DFT (PBEsol) predicts that CaSb₂ZrO₆ (R3) has a polycrystalline shear modulus in the Voigt-Reuss-Hill approximation of 22.97 GPa, a Young's modulus (Voigt–Reuss–Hill average) of 55.86 GPa, an elastic stiffness coefficient c11 of 99.73 GPa, an elastic stiffness coefficient c12 of 49.04 GPa and an elastic stiffness coefficient c13 of 3.04 GPa.
HSE06 hybrid DFT gives NbTi2SiC4 (P3m1) an average DOS within approximately ±0.2 eV of the Fermi level of 0.229 states/eV per atom.
LAK gives ordered Mg₀.₅Cd₀.₅Sc (P4/mmm) a volume per atom of 23.2 Å³ per atom.
DFT (PBEsol) gives Sr₅MgN₂Sb₂ (I4/mmm) a bulk modulus K of 54 GPa.
DFT (PBEsol) gives ordered Ba₀.₅Sr₀.₅ZnIn (P3̄m1) a bulk modulus K of 38 GPa.
DFT (PBEsol) gives SrGa2Se4 (I422) an average high-frequency dielectric constant of 6.945, a directionally averaged long-wavelength refractive index of 2.635 and an extraordinary minus ordinary refractive index of 0.380.
PBEsol+DMFT predicts that Sr₂CoPdN (P4/mmm) has a highest long-lived on-site d-electron moment in the paramagnetic (PM) phase of 1.541 μB and a largest equal-time local magnetic moment of any d shell of 1.931 μB.
DFT (PBEsol) predicts that CaSe2 (I4/mcm) (remark: without LO-TO splitting) has a highest Γ-point phonon frequency of 261 1/cm.
DFT (PBEsol) predicts that Sc₃NiCu₂ (Cmmm) (biaxial ε∥ = +3%, (001) plane) (remark: doubtful) has a strain energy per atom of 12.62 meV per atom.
DFT (PBEsol) gives CdZn3Se3Te (Pmm2) (+2.4% uniaxial strain along [010]) (remark: without LO-TO splitting) a highest Γ-point phonon frequency of 215 1/cm.
HSE06 hybrid DFT gives Na₂MgI₄ (I4/mmm) a theoretical band gap Eg of 2.79 eV.
r2SCAN meta-GGA gives SrCoCu₂O₄ (P4/mmm) (remark: doubtful: the cell isn't fully relaxed) a volume per atom of 13.2 Å³ per atom.
rVV10 predicts that Al₂SeSCl₂ (P1̄) has a theoretical band gap Eg of 3.32 eV.
r2SCAN meta-GGA predicts that ScInW₂O₈ (P3̄m1) (at 2 GPa) (remark: without LO-TO splitting) has a highest Γ-point phonon frequency of 1026 1/cm.
DFT (PBEsol) predicts that Ta₂CSb (P6₃/mmc) has a formation energy per atom of -0.38 eV per atom.
MACE-MPA-0 (machine-learned potential) predicts that MgCu₂SiSTe₃ (Cm) has a formation energy per atom of -0.38 eV per atom.
GFN1-xTB (tight binding) gives Cu₂HgCl₃I (P1) (remark: doubtful) a reciprocal of the direction-averaged inverse hole effective mass of 4.801 m₀.
DFT (PBEsol) predicts that ordered Al₁.₅In₀.₅S₃ (Cm) (biaxially strained by +3% in the (001) plane, cell otherwise fixed) has a minimum optical phonon frequency ω_min at the Γ point (imaginary modes negative) of 63.32 1/cm, an average high-frequency dielectric constant of 4.394 and a directionally averaged long-wavelength refractive index of 2.096.
r2SCAN meta-GGA predicts that La3AlO (Pm-3m) has a volume per atom of 25.6 Å³ per atom.
DFT (PBEsol) gives CaScTaIr2 (I-4m2) an elastic stiffness coefficient c33 of 212.7 GPa, an elastic stiffness coefficient c44 of 33.89 GPa, a ħω_p (directional average) of 2.756 eV, an ωp (basal plane) of 2.542 eV, a Drude ħω_p (c-axis component) of 3.139 eV and an orientation-averaged ρλ product of 21.04 10⁻¹⁶ Ω m².
GFN1-xTB (tight binding) gives Si2GeSn (R3m) a volume per atom of 24.6 Å³ per atom.
r2SCAN meta-GGA predicts that RaGaO₆I (P312) (remark: without LO-TO splitting) has a highest Γ-point phonon frequency of 706 1/cm.
r2SCAN meta-GGA predicts that RbMgInF₄ (I4mm) has a formation energy per atom of -2.99 eV per atom.
r2SCAN meta-GGA predicts that RuPt₂Ag (P4/mmm) has a volume per atom of 15.3 Å³ per atom.